When an Ag₁₆B₈Ga₇S₃₂Sc(102) slab (I-4) is calculated with r2SCAN, the surface energy per unit area is 0.41 J m-2.